| Formula | System | Functional | Remark | Result |
|---|---|---|---|---|
| amorphous In-Ga-Zn-O (In:Ga:Zn = 1:3:6) | Zn atom (bonded to 4 O; to 5 O without the defect; 2.58 Å from the defect) at an O vacancy with one H 4.0 Å away (charge -1; as H on metal; the missing O was bonded to 2 Ga and 2 Zn; the metals nearest to the vacant site are Ga at 1.3 Å, Zn at 1.8 Å, Zn at 2.0 Å, Zn at 3.1 Å and Ga at 3.6 Å) | LAK on r2SCAN geometries | such values missed their lab check; a learned potential made the glass; metals trap two of the electrons, and in HSE06 such forms are almost never as stable as charge +1; includes a lasting rearrangement of the glass | ⁶⁷Zn NMR quadrupolar coupling parameter C_Q 30.2 MHz |
| cleavage of the Si-N bond of Si(OH)₃-N(SiH₃)₂, a silicon nitride model cluster, by H₂O with acetic acid assistance in water | 3 further explicit waters, etchant at 1 mol/L, associative path | r2SCAN-D4/SMD//B3LYP-D4 | this method missed its lab check | reactant-complex free energy at 25 °C, referenced to the free reactants 6.2 kJ/mol; ΔG‡(TS1) vs. separated reactants (Si–O formation, 25 °C) 72.0 kJ/mol; G(adduct intermediate) − G(separated reactants) at 25 °C 47.7 kJ/mol; G_rel of the product complex (25 °C, reference: infinitely separated reactants) -18.2 kJ/mol |
| cubic BN | defect pair of a magnesium atom occupying a boron lattice site and a carbon atom occupying a nitrogen lattice site, charge +1, spin 1/2, about C1 symmetry, nucleus: B with 4 N at 1.53 to 1.56 Å, 1.53 Å from the atom with the most spin, mean of 2 alike | PBEsol on HSE06 geometries | probably depends on the cell's size | ¹¹B isotropic HFCC -7.30 MHz; dipolar hyperfine coupling T of ¹¹B (A∥ = a_iso + 2T) 1.03 MHz; ¹¹B nuclear quadrupole coupling eQV_zz/h -0.32 MHz; net unpaired spin inside the atomic Voronoi polyhedron 0.002 electrons |
| thermal ALD of CuAl2 on Al/Cu-terminated θ-CuAl2(101) from [CuCl]3, then AlH(CH3)2 | doses: 10 Pa for 2 s then 100 Pa for 10 s, with 5 s purges | a mean-field microkinetic model on r2SCAN+rVV10//rev-vdW-DF2 (worse than guessing on published processes) | this model missed its lab check; growth may be false or begin too cold, as the functionals may put it too far downhill; growth from the precursor alone may be false; saturation is unsure, as dense layers rebuild the surface; unlimited, CVD-like growth from an endless supply of gas, off the film's composition, with solid C favoured; the amount may depend on the film's assumed reach; the co-reactant alone keeps depositing its own metal | net Al atom uptake per ALD cycle at 300 °C 1.1e+06 atoms/nm²; net Cu atom uptake per ALD cycle at 300 °C 93 atoms/nm²; net Al atom uptake per ALD cycle at 400 °C 3.3e+06 atoms/nm²; net Cu atom uptake per ALD cycle at 400 °C 89 atoms/nm² |